At the r2SCAN level, Mn2CoPd [P4/mmm] (remark: metallic, and in good metals electrons carry most of the heat) shows a bulk over shear modulus of 1.89, a longitudinal sound speed of 5.59 km/s, a transverse sound speed of 3.11 km/s, a mean sound speed of 3.47 km/s, a Debye temperature of 435 K and a minimum lattice thermal conductivity of 1.2 W/(m K).

At the r2SCAN+rVV10 level, BaLaCuSe3 [Pnma] shows an energy above hull of 0.0 meV/atom, a cohesive energy of 4.99 eV/atom and a density of 5.79 g/cm³.

According to r2SCAN+rVV10, AuAsS4 [P-1] has a hole mass (at 20° from [101]) of 1.2 m_e, a hole mass (at 20° from [10−1]) of 1.3 m_e and a hole mass (at 20° from b) of 2.6 m_e.

According to r2SCAN, Pr3BiO6 [R-3] has a distance to the next valence band of 0.37 eV.